formula; system; theory; shortest bond from adsorbate N to surface Nb [Å]; largest change in C-N bond length on adsorption [Å]
(CH3)2NH adsorbed on the clean Nb(110) surface; coverage 0.81 per nm², intact; r2SCAN+rVV10; 2.36; 0.025